Simulation summary

According to ωB97M-V//ωB97X-D3(BJ), gas-phase elimination of an atomic chlorine anion from SnHCl₂⁻ to leave SnHCl (remark: not checked against measurements) has a dissociation energy at 0 K of 2.12 eV. According to ωB97M-V//ωB97X-D3(BJ), the gas-phase dissociation GaMe2(OSiH3)⁻ → GaMe(OSiH3) + CH3⁻ (remark: not checked against measurements) has a dissociation energy at 0 K of 3.39 eV.